Calculated properties

the gas-phase bond fission of BCl₃(PH₃) yielding BCl₂(PH₃) + Cl was studied in PBE0-D3(BJ)//ωB97X-D3(BJ) (remark: not checked against measurements), where its bond dissociation energy D_0 equals 4.32 eV.
the gas-phase bond fission of FSO₃H yielding OSFO₂ + H (parent molecule: fluorosulfonic acid) was studied in PBE0-D3(BJ)//ωB97X-D3(BJ) (remark: not checked against measurements), where its bond dissociation energy D_0 equals 4.44 eV.
the gas-phase bond fission of Sn(O)H yielding SnH + O was studied in B2GP-PLYP-D3(BJ)//ωB97X-D3(BJ) (remark: not checked against measurements), where its bond dissociation energy D_0 equals 3.42 eV.
Within PBE0-D3(BJ)//ωB97X-D3(BJ), the gas-phase bond fission of YHCl₂ yielding YHCl + Cl (remark: not checked against measurements) is found to have a bond dissociation energy D_0 of 5.29 eV.
the gas-phase dissociation InH(OMe) → InH + OCH3 was studied in B2GP-PLYP-D3(BJ)//ωB97X-D3(BJ) (remark: not checked against measurements), where its bond dissociation energy D_0 equals 1.83 eV.
the gas-phase dissociation InH2(SMe) → InH2 + SMe was studied in PBE0-D3(BJ)//ωB97X-D3(BJ) (remark: not checked against measurements), where its bond dissociation energy D_0 equals 3.04 eV.
Within ωB97M-V//ωB97X-D3(BJ), the gas-phase bond fission of Ge(GeH₃)Cl₃ yielding Ge(GeH₃)Cl₂ + Cl (remark: not checked against measurements) is found to have a bond dissociation energy D_0 of 3.84 eV.
the gas-phase bond fission of BH(NH₂)₂ yielding B(NH₂)₂ + H was studied in PBE0-D3(BJ)//ωB97X-D3(BJ) (remark: not checked against measurements), where its bond dissociation energy D_0 equals 4.37 eV.
Within CCSD(T)//ωB97X-D3(BJ), the gas-phase dissociation Sn(OtBu) → Sn + OtBu (remark: not checked against measurements; an atom's spin-orbit lowering may be too small) is found to have a bond dissociation energy D_0 of 3.31 eV.
the gas-phase dissociation MoO → Mo + O was studied in r2SCAN-D4//ωB97X-D3(BJ) (remark: not checked against measurements), where its bond dissociation energy D_0 equals 5.34 eV.
Within PBE0-D3(BJ)//ωB97X-D3(BJ), the gas-phase dissociation W(OMe)2 → W(OMe) + OCH3 (remark: not checked against measurements; a ground state's spin is unsure) is found to have a bond dissociation energy D_0 of 5.05 eV.
Within B2GP-PLYP-D3(BJ)//ωB97X-D3(BJ), the gas-phase dissociation Ta(NtBu)Cl → TaCl + NtBu (remark: not checked against measurements; includes a large, rough spin-orbit shift; a ground state's spin is unsure; spin-contaminated) is found to have a bond dissociation energy D_0 of 6.29 eV.